Calculated properties

At the DFT (r2SCAN) level, the Sc-doped (10-12)[1-210] symmetric tilt grain boundary in hcp Ru (replacing Ru, 1.46 solute atoms per nm²) shows a shortest Sc-Ru distance of 2.63 Å, a Bader charge of the Sc solute of 1.54 e and an expansion normal to the boundary, relative to the clean one of 0.05 Å.